DFT results

## Mg2LaPrPt2In6 [Pmm2]
r²SCAN results
remark: doubtful: it includes the strain energy of another functional's geometry
mixing energy relative to MgLaPtIn3 and MgPrPtIn3 in the Pmma structure: -2.085 meV atom⁻¹